Simulation summary

Compound & Space group & System & Functional & Remark & Result \\
\hline
one V atom on free-standing monolayer 1H-WS2 with two neighbouring empty S columns & - & - & RPBE on r²SCAN+rVV10 geometries & the same calculation in r2SCAN+rVV10 missed its lab check & energy of the transition state for crossing the sheet, with the free atom as zero -1.54 eV; transition-state energy for passing through the sheet, relative to an adatom on the pristine sheet 0.01 eV \\
vacancy-compensated Gd-doped Pca2₁ Hf$_{0.5}$Zr$_{0.5}$O$_{2}$, Gd on 12.5% of cation sites and vacancies on 3.12% of O sites & - & clamped to the polar phase's (001) plane at +2% biaxial strain, in its own lowest orientation, one quasi-random Hf14Zr14Gd4O62 cell & r²SCAN+rVV10 & - & effective CN of O 3.3; average length of bonds to O 2.152 Å \\
HfSiO4 & I41/amd & F on O's site next to a vacancy of Hf, charge 0, spin 1/2, about C1 symmetry, nucleus: Hf with 8 O at 2.11 to 2.27 Å, 4.59 Å from the atom with the most spin & DD-PBE0 on HSE06 geometries & this charge is never the stable one & spin density integrated over the atom's Voronoi cell -0.001 electrons \\
amorphous indium gallium oxide with an atomic In:Ga ratio of 1:5 & - & O atom (bonded to 1 In and 2 Ga at 1.85 to 2.04 Å), defect-free, quenched sample 5 & r²SCAN & such values missed their lab check; a learned potential made the glass & ¹⁷O quadrupole coupling constant (C_Q) 5.92 MHz; asymmetry parameter η of the electric field gradient tensor 0.43 \\
N vacancy with 2 H atoms added near the interface between Al$_{2}$O$_{3}$ and GaN(0001) & - & 6.2 Å into the GaN from interface 2, the N face, (000-1), of GaN against Al2O3 & r²SCAN & one site in one model; the passivant doesn't stay bonded at the defect; the same calculation in HSE06 missed its lab check & +3/+1 trap level above the GaN valence band edge 0.23 eV \\
short-circuited metal-insulator-metal stack (metal: Pt(111), insulator: wurtzite AlN(0001)) & - & 8 cation planes thick, fcc Pt strained to fit the film, abrupt single-domain model, with 1 N added for each outermost cation at its top interface, polarized away from the top interface & r²SCAN+rVV10 & not checked against measurements; an electrode reconstructed & P$_{z}$(film center)/P$_{z}$(bulk) 99 % \\
thermal ALD of Ni on Ni(111) from Ni(acac)2, then NH3 & - & doses: 10 Pa for 2 s then 100 Pa for 10 s, with 5 s purges, acac: acetylacetonate & a mean-field microkinetic model on rev-vdW-DF2 (worse than guessing on published processes) & this model missed its lab check; may miss an oxide, with no Hubbard U; the model has no sink for the precursor's carbon, so any that stays limits growth; saturation is unsure, as dense layers rebuild the surface; the precursor may go on decomposing, so the real window may end far lower; the film may be impure & lowest deposition temperature within the ALD window, scanned from 50 to 400 °C 350 °C \\
orthorhombic PdSi & Pnma & unsupported (010) film with a thickness of 0.52 nm, made, 3 atomic layers, 300 K, current along [100] & PBEsol + non-self-consistent spin-orbit coupling on rescaled r²SCAN geometries & not checked against measurements & ballistic electrical conductance per unit width with a rigid -0.2 eV shift of the Fermi level 2.05 G₀/nm; ballistic electrical conductance per unit width with a rigid -0.1 eV shift of the Fermi level 2.23 G₀/nm; ballistic electrical conductance per unit width with a rigid +0.1 eV shift of the Fermi level 2.71 G₀/nm; ballistic electrical conductance per unit width with a rigid +0.2 eV shift of the Fermi level 3.31 G₀/nm \\
tungsten- and nitrogen-doped TiO$_{2}$ anatase (1 W in place of titanium and 2 N in place of oxygen in 16 formula units) & - & lowest arrangement found, stress-free, space group Pm, the ideal anatase cell's axes a ≤ b, single domain at 0 K and fixed strain & r²SCAN+rVV10 with PBEsol's Born charges and ε∞ & this method missed its lab check & dielectric constant along b between fields of ±1 MV/cm 61.0; induced polarization along b at 1 MV/cm (stiffer sense) 5.27 μC/cm²; energy storage density at 1 MV/cm along b, in the stiffer direction 2.63 J/cm³; induced polarization ΔP at E = 1 MV/cm in the more polarizable sense of b 5.35 μC/cm²; ESD at 1 MV/cm along b (softer bias polarity) 2.67 J/cm³ \\
amorphous mixed oxide of indium, gallium and zinc in the atomic proportions 2:1:2 & - & In atom (bonded to 4 O at 2.04 to 2.15 Å), defect-free, quenched sample 7 & r²SCAN & such values missed their lab check, which had only other elements; a learned potential made the glass & QCC C_Q for In-115 260 MHz; asymmetry parameter η of the electric field gradient tensor 0.76 \\
otherwise bare GaSb(110) & - & reaction Ga(C2H5)2* → GaC2H5* + H* + C2H4(g) (β-hydride elimination; the group's β H atom goes to a surface Ga atom that is three or more bonds from its site) at two bonded surface atoms (Ga-H and Sb-Ga(C2H5)2), 1.58 nm² cell & transition-state theory on r²SCAN+rVV10 & not checked against measurements; the products lie above the transition state & decadic logarithm of the kinetic constant for passing over the barrier, k in s⁻¹, at 400 °C 3.6; decadic logarithm of the kinetic constant for passing over the barrier, k in s⁻¹, at 550 °C 5.3; decadic logarithm of the kinetic constant for passing over the barrier, k in s⁻¹, at 700 °C 6.5 \\
corundum (Al$_{2}$O$_{3}$) & - & Hf substitutional on Al adjacent to a vacant Al site (HfAl–VAl), charge 0, spin 1, about C1 symmetry, nucleus: Al with 6 O at 1.84 to 1.99 Å, 3.38 Å from the atom with the most spin & DD-PBE0 on HSE06 geometries & - & aluminum-27 nuclear quadrupole coupling eQV_zz/h -2.11 MHz; spin density integrated over the atom's Voronoi cell -0.004 electrons \\
loss of one H atom from adsorbed Mo(CH$_{2}$CHCH$_{2}$)$_{4}$ to the Mo(110) surface, leaving Mo(CH$_{2}$CHCH$_{2}$)$_{3}$(CH$_{2}$CHCH)* and H*, at a CH$_{2}$CHCH$_{2}$ precoverage of 2.9 per nm² & - & 1.75 nm² cell & harmonic transition-state theory on r²SCAN+rVV10//rev-vdW-DF2 & the same calculation in rev-vdW-DF2 missed its lab check on clean surfaces' barriers; the layer rearranges into a higher form than its reference, and a lower one may exist; the search may have missed a lower arrangement of the layer; a lower path may have been missed; any barrier to entering the layer is left out; may be too fast, as any rise to the separated fragments isn't counted & log10 of the reactive sticking coefficient at 300 °C, neglecting site blocking by the layer 0.0 \\
second transition state for Si-N bond cleavage in the silicon nitride cluster model Si(OH)$_{3}$-NHSiH$_{3}$ by HF in water & - & no further explicit waters, etchant at 1 mol/L, associative path; at this point: Si-N breaks & B3LYP-D4/C-PCM & - & silicon–nitrogen separation along the bond to the leaving group 2.730 Å; imaginary frequency (absolute value) 130 cm^-1 \\
F-modified a-InGaZnO$_{4}$ (O → 2 F, 7.7 per nm²), initially bare & - & recoil ejection of In from the surface, kick along the outward normal to the In atom, which has 2 In-O and 4 In-F bonds to the surface and lies 1.78 Å below the highest atom, 1.16 nm² cell at 0 K, one trajectory after a recoil of 8.822 eV, the departing fragment being the kicked atoms with any ligands that hung on them, less any that have broken away & r²SCAN molecular dynamics & may be off, as the trajectory didn't conserve energy well; a learned potential made the glass & upward displacement of the departing fragment at t = 226.31 fs 3.52 Å; upward displacement of the departing fragment at t = 271.31 fs 4.02 Å \\
ordered Hf$_{0.5}$Zr$_{0.5}$O$_{2}$ & Pc & Sc substitutional on Hf (ScHf), polar orthorhombic phase, Hf and Zr in alternate (001) planes, charge 0, spin 1/2, about C1 symmetry, nucleus: Sc with 7 O at 2.11 to 2.32 Å, part of the defect, 2.16 Å from the atom with the most spin & PBEsol on HSE06 geometries & transition-metal guests' couplings missed their lab check; a lower, rearranged state exists & isotropic ⁴⁵Sc hyperfine coupling constant A$_{iso}$ -10.1 MHz; anisotropic hyperfine constant b of ⁴⁵Sc (A∥ = a + 2b) -0.24 MHz \\